First-principles data

* Au5SiSb in P4/mmm: vdW-DF2 density of states within about 0.2 eV of the Fermi level 0.283 states/eV per atom
* HfSn3S6Se2 in #12: PET-OMat-S (machine-learned potential) shear modulus (Hill average) 21.88 GPa, Young's modulus (Hill average) 54.25 GPa, Poisson's ratio (Hill average) 0.239, longitudinal speed of sound in a polycrystal 3.615 km/s, transverse speed of sound in a polycrystal 2.116 km/s, elastic Debye temperature 238.7 K
* Mg4ZnSe5 in #160, P = 3 GPa: BLYP volume 25.6 Å³ per atom
* TaNb2C2 in #127: DFT (PBEsol) bulk modulus 285 GPa
* Nb2SiGeSe2 in #115: optB88-vdW (remark: doubtful: the reference from which the result counts may be unsound) energy of mixing from NbSiSe and NbGeSe in the P4/nmm structure 8.328 meV/atom
* Ta2Nb2CN in Imm2: DFT (PBEsol) (remark: doubtful) phonon-limited resistivity at 300 K 101.2 μΩ cm
* CuGa2AsSeS in #20: evGW0@r²SCAN computed band gap 0.69 eV
* RuPSe in #14, P = 9 GPa: HSE06 hybrid DFT computed band gap 0.97 eV